Computed values

When a neutral Zn vacancy in YZnGeN3 (Cc, monoclinic) (36-site supercell) is calculated with DFT-LDA, the net spin moment of the cell is 2 μB and the largest spin moment on one atom is 0.426 μB.
When a Mn substitutional on W in scheelite SrWO4 (1 in every 8 substituted) is calculated with r2SCAN+rVV10, the net spin moment of the cell is 1 μB and the largest spin moment on one atom is 0.797 μB.
We ran DFT (PBEsol) on an Au substitutional on Si in chalcopyrite MgSiAs2 (I-42d, tetragonal) (doped with 6.25% gold) (remark: doubtful) and found that its net spin moment of the cell is 0.491 μB and its largest spin moment on one atom is 0.049 μB.
When a H substitutional on O (site 1 of 8) in MgAl10O16 (R3m, rhombohedral) (1 in every 16 substituted) is calculated with DFT (PBEsol), the net spin moment of the cell is 0.999 μB and the largest spin moment on one atom is 0.192 μB.
When S substituting for O (site 4 of 4) in Ti3VO8 (P2/m) (1 in 32) is calculated with r2SCAN meta-GGA, the net spin moment of the cell is 4 μB and the largest spin moment on one atom is 0.879 μB.
When the neutral Ar interstitial in Cs2NaVI6 (P-3m1, trigonal) (30-site supercell) is calculated with HSE06 hybrid DFT, the net spin moment of the cell is 6 μB and the largest spin moment on one atom is 2.051 μB.
When a neutral Al vacancy (site 2 of 2) in ordered Ga0.25Al0.75N (P-4m2, tetragonal) (32-site supercell) is calculated with DFT (PBEsol), the net spin moment of the cell is 1 μB and the largest spin moment on one atom is 0.363 μB.
When a Se substitutional on Br (next to 3 Pb) in a sheet of CaPb2Br6 (1 in every 18 substituted) is calculated with r2SCAN meta-GGA, the net spin moment of the cell is 1 μB and the largest spin moment on one atom is 0.451 μB.
When Te substituting for Ge in orthorhombic CuGeO3 (Pmma) (1 in 6) is calculated with r2SCAN+rVV10 (remark: not the ground state), the net spin moment of the cell is 6 μB and the largest spin moment on one atom is 0.710 μB.
When a Cl substitutional on O in cubic BaFeO3 (Pm-3m, cubic) (1 in every 24 substituted) is calculated with HSE12s, the net spin moment of the cell is 33.01 μB and the largest spin moment on one atom is 3.983 μB.
When an Ag substitutional on Fe in LiFeMoO4Cl (P21/m, monoclinic) (1 in every 4 substituted) is calculated with r2SCAN meta-GGA, the net spin moment of the cell is 13 μB and the largest spin moment on one atom is 3.742 μB.
When a neutral Cu-on-S antisite in KCuS (P63/mmc, hexagonal) (24-site supercell) is calculated with DFT (PBEsol) (remark: doubtful), the net spin moment of the cell is 0.116 μB and the largest spin moment on one atom is 0.014 μB.
When a Mg substitutional on Si in wurtzite-derived BeSiN2 (1 in every 16 substituted) is calculated with r2SCAN+D3(BJ)-ATM, the net spin moment of the cell is 2 μB and the largest spin moment on one atom is 0.413 μB.
We ran r2SCAN+rVV10 on a vanadium substitutional on Ti in Ti2Pt2GaSb (I-42d, tetragonal) (1 in every 8 substituted) and found that its net spin moment of the cell is 1 μB and its largest spin moment on one atom is 1.540 μB.
We ran r2SCAN+D3(BJ) on Mg substituting for V in α-V2O5 (Pmmn) (25% Mg) and found that its net spin moment of the cell is 1 μB and its largest spin moment on one atom is 0.386 μB.
We ran DFT (PBEsol) on a neutral Br vacancy (site 1 of 4) in PBr5 (Pbcm, orthorhombic) (48-site supercell) and found that its net spin moment of the cell is 1 μB and its largest spin moment on one atom is 0.187 μB.
We ran DFT (PBEsol) on an Ag substitutional on Sr in Sr3ScRhO6 (R-3c, rhombohedral) (1 in every 12 substituted) (remark: doubtful) and found that its net spin moment of the cell is 0.443 μB and its largest spin moment on one atom is 0.060 μB.
We ran HLE17 on a Sn substitutional on vanadium in Rb2LiVS4 (Fddd, orthorhombic) (1 in every 4 substituted) and found that its net spin moment of the cell is 1 μB and its largest spin moment on one atom is 0.164 μB.
We ran optB86b-vdW on a Rh substitutional on Zr (8-fold site) in Zr3GeO8 (I-42m, tetragonal) (1 in every 6 substituted) and found that its net spin moment of the cell is 1 μB and its largest spin moment on one atom is 0.562 μB.
When a neutral In-on-S antisite (site 2 of 4) in ordered In0.25Ga0.75S (R3m, rhombohedral) (32-site supercell) is calculated with r2SCAN meta-GGA (remark: doubtful), the net spin moment of the cell is 0.996 μB and the largest spin moment on one atom is 0.115 μB.
When Cd substituting for Si in Bi4Si3O12 (I-43d) (1 in 6) is calculated with r2SCAN meta-GGA, the net spin moment of the cell is 2 μB and the largest spin moment on one atom is 0.136 μB.
We ran rVV10 on a N substitutional on O in ReOCl4 (I4, tetragonal) (1 in every 5 substituted) (remark: doubtful: the moment doesn't fit the electron count, so bands are partly filled on this k-mesh) and found that its net spin moment of the cell is 3.825 μB and its largest spin moment on one atom is 0.378 μB.
When Fe substituting for Ga in Nb2GaC MAX phase (P63/mmc) (12.5% Fe) is calculated with r2SCAN meta-GGA (remark: doubtful), the net spin moment of the cell is 2.796 μB.
When Cu substituting for Si in Zn2SiO4 (I-42d) (1 in 4) is calculated with DFT (PBEsol), the net spin moment of the cell is 2.997 μB and the largest spin moment on one atom is 0.961 μB.
We ran r2SCAN meta-GGA on an Ag substitutional on Zn in rock-salt ZnO (1 in every 16 substituted) and found that its net spin moment of the cell is 0.938 μB and its largest spin moment on one atom is 0.311 μB.
When Se substituting for O (site 4 of 4) in NaFeSO4F (P-1) (1 in 16) is calculated with r2SCAN meta-GGA, the net spin moment of the cell is 0.000 μB and the largest spin moment on one atom is 3.509 μB.
When an As substitutional on S in CdHg2SSe2 (Cm, monoclinic) (1 in every 6 substituted) is calculated with HISS (remark: doubtful), the net spin moment of the cell is 1 μB.
We ran LDA+U+SOC on a N substitutional on O (2-fold site) in alpha-UO3 (P-3m1, trigonal) (1 in every 27 substituted) and found that its net spin moment of the cell is 0.974 μB, its largest spin moment on one atom is 0.423 μB and its largest orbital moment on one atom, in size is 0.130 μB.
When a Sb substitutional on Rh in Ca3CoRhO6 (R-3c, rhombohedral) (1 in every 4 substituted) is calculated with HSE06 hybrid DFT, the net spin moment of the cell is 14 μB and the largest spin moment on one atom is 3.011 μB.
When a Ta substitutional on Zr in Ba2ZrPdO6 (Fm-3m, cubic) (1 in every 4 substituted) is calculated with mBJ, the net spin moment of the cell is 1 μB and the largest spin moment on one atom is 0.265 μB.
When a neutral K vacancy (site 2 of 3) in CsK3Au2Sb2 (Pm, monoclinic) (32-site supercell) is calculated with r2SCAN+D3(BJ), the net spin moment of the cell is 1 μB and the largest spin moment on one atom is 0.085 μB.
When a F substitutional on O (site 2 of 2) in SrNi4O8 (R-3m, rhombohedral) (1 in every 16 substituted) is calculated with HSE06 hybrid DFT, the net spin moment of the cell is 5 μB and the largest spin moment on one atom is 1.719 μB.